DFT results

compound & case & theory & remark & result \\
\hline
amorphous HfO2 between TiN(001) electrodes with 5.2 more O per nm² & Hf atom (bonded to 5 O at 2.00 to 2.14 Å and 1 F at 2.06 Å; bonded to the added F; 3.1 Å into the amorphous HfO2 from the electrode's outer plane) at interstitial F (2.5 Å into the amorphous HfO2 from the electrode's outer plane) in a stack & LAK ΔSCF on r2SCAN geometries & atoms' shifts narrowly missed their lab check; one small model of the interface; the stack has a lower, rebuilt form; includes a wider rearrangement of the stack; atoms move off their sites; the oxide's binding energies are probably too high & shift in Hf 4f core-electron binding energy (CEBE) on going from HfF$_{4}$ gas (vacuum-level zero) to the solid (Fermi-level zero) -8.75 eV \\
amorphous Ga-Zn-O with Ga:Zn = 1:1 & O atom (neighbours Ga at 1.82 Å (which has 3 O), Zn at 1.88 Å (4 O), Zn at 1.93 Å (4 O); 3.35 Å from the defect) at an O vacancy (charge +1; the missing O was bonded to 2 Ga and 1 Zn; nearest metals Ga at 1.8 Å, Zn at 2.1 Å, Ga at 2.6 Å, Zn at 3.2 Å and Ga at 3.5 Å) & r²SCAN & a learned potential made the glass; this form is never the stable one in HSE06 & local s spin magnetization inside the PAW sphere 0.006 electrons; p-orbital spin population in the atom's PAW sphere 0.058 electrons \\
amorphous Si$_{3}$N$_{4}$ with 4.3 NH$_{2}$ and 4.3 NH per 100 Å² of surface & reaction [CHO2]* + Hf(NMe2)4 → NMe2* + [CHO2]Hf(NMe2)3 (Hf(NMe2)4 = tetrakis(dimethylamido)hafnium) at a full inhibitor layer of HCOOH (bound by HCOOH + NH2* → CHO2* + NH3; 4.3 per nm²), 1.16 nm² cell & optB88-vdW//r2SCAN+rVV10 & not checked against measurements; an unconfirmed saddle; its edge-sharing tetrahedra may be unusually reactive; one patch of a glass that a learned potential made; other bonds change too; the slab has a lower form & apparent activation energy relative to the separated reactants -0.44 eV; transition-state energy relative to the adsorbed state 0.79 eV \\
otherwise H-covered Si(001)-2×1 & band of the Si-Si stretch of SiH3 bonded to Si (mixed with the motion of the slab's own bonds; 2 modes per cell) at the reacting site after the step Si2H6(g) → SiH3* + SiH3* (at the two atoms of one dimer (bare Si and bare Si)), 2.4 nm² cell & r2SCAN+rVV10 & not checked against measurements; this method's intensities are noisy on Si and Ge, and weak ones by twofold or more; the product may have lower forms & integrated IR absorption intensity per cell, polarised along the surface normal 0.0 km/mol \\